{"compound": "RuCl2(CO)3* dissociation into RuCl2(CO)2* and CO* on H-precovered Ru(0001) (9.8 H/nm²)", "system": "in-plane cell area 1.02 nm²", "method": "rev-vdW-DF2", "remark": "this method missed its lab check on clean surfaces' barriers", "activation barrier from the adsorbed reactant [eV]": 0.12, "energy of the transition state relative to the gas-phase reactant [eV]": -3.50, "energy of the transition state less that on the clean surface, both relative to the gas [eV]": 1.14}